Calculated properties

- Ir<sub>2</sub>MnNi<sub>6</sub> (No. 2): hybrid DFT (HSE06) (remark: not the ground state) density of states within about 0.2 eV of the Fermi level 0.359 states/eV per atom, spin polarisation near the Fermi level -19.27 %, largest spin moment on one atom 3.951 μB
- hexagonal SnTi<sub>3</sub> (0001) surface, 4.7 Å thick layer: DFT-PBEsol density of states within about 0.2 eV of the Fermi level 1.957 states/eV per atom
- C<sub>2</sub>HfTi<sub>2</sub> (11-20) surface (No. 166), 9.4 Å thick layer: DFT-PBEsol density of states within about 0.2 eV of the Fermi level 0.737 states/eV per atom
- GePt<sub>2</sub>Sr (10-10) surface (No. 194), 11.3 Å thick layer: r2SCAN+SOC density of states within about 0.2 eV of the Fermi level 0.434 states/eV per atom
- HfSnZr (10-10) surface (No. 189), 6.7 Å thick layer: r2SCAN+SOC density of states within about 0.2 eV of the Fermi level 1.290 states/eV per atom
- Al<sub>3</sub>PdSc<sub>3</sub>Si<sub>2</sub> (10-10) surface (No. 189), 22.8 Å thick layer: DFT (r2SCAN) density of states within about 0.2 eV of the Fermi level 0.347 states/eV per atom
- AgW<sub>7</sub> (No. 65): DFT-PBEsol density of states within about 0.2 eV of the Fermi level 0.488 states/eV per atom
- Ga<sub>4</sub>LaSc<sub>2</sub> (010) surface (No. 71), 8.3 Å thick layer: vdW-DF-C09 density of states within about 0.2 eV of the Fermi level 0.925 states/eV per atom
- YPtP (P-6m2), (11-20) surface, 6.1 Å film: v2-sregTM density of states within about 0.2 eV of the Fermi level 0.379 states/eV per atom
- BC<sub>3</sub>Sc<sub>3</sub>, (110)-oriented film, around 12 Å in thickness, indices relative to the ordered structure's axes, outermost Sc exchanged for Zr: hybrid DFT (HSE06) density of states within about 0.2 eV of the Fermi level 0.212 states/eV per atom
- Rh2Ni3, (0001) film, about 10 Å thick ({111} on the underlying cubic axes), with Pt for the outermost Ni: HISS density of states within about 0.2 eV of the Fermi level 0.525 states/eV per atom
- AuPd, (100)-oriented film, ~9 Å thick ({0001} of the parent hexagonal lattice): DFT (r2SCAN) density of states within about 0.2 eV of the Fermi level 0.728 states/eV per atom
- Ni2Ag2In5Bi (P3m1): DFT-PBEsol density of states within about 0.2 eV of the Fermi level 0.472 states/eV per atom, shear modulus (Hill average) 15.49 GPa, Young's modulus (Hill average) 43.40 GPa, elastic constant C11 109.5 GPa, elastic constant C12 74.02 GPa, elastic constant C13 57.02 GPa
- Cs3PtO4 (I4/mmm): SOGGA density of states within about 0.2 eV of the Fermi level 1.497 states/eV per atom
- AlCoNiPt (11-20) surface (No. 160), 4.0 Å thick layer: DFT-PBEsol density of states within about 0.2 eV of the Fermi level 1.012 states/eV per atom, spin polarisation near the Fermi level -56.26 %, largest spin moment on one atom 1.709 μB
- Ca<sub>2</sub>Pd<sub>2</sub>Sr (100) surface (No. 127), 7.9 Å thick layer: DFT-PBEsol (remark: doubtful) density of states within about 0.2 eV of the Fermi level 0.401 states/eV per atom